Calculated properties

[r²SCAN+rVV10] (001) In₄PbBi₃ surface [I4/mcm, No. 140]: surface energy = 0.53 J m-2